Computed values

formula & space group & functional & heat of formation [eV/atom] \\
\hline
La1 Sm1 & P4/mmm, #123 & SevenNet-0 (machine-learned potential) & 0.01 \\
C5 Ge1 Si4 & R3m, #160 & PET-MAD-S 1.6 (machine-learned potential) & -0.20 \\